Within PBE, CoCuPt [P6_3/mmc] is found to have a formation enthalpy of 0.1 eV/atom. SnC3O8 [C2] was studied in LDA, where its formation enthalpy equals -1.3 eV/atom. Within rev-vdW-DF2, BN2Sb [C2/m] is found to have a formation enthalpy of -0.1 eV/atom. An atomically thin sheet of As2Br2HfZr was studied in PET-MAD-S 1.6 (machine-learned potential), where its formation enthalpy equals -1.0 eV/atom.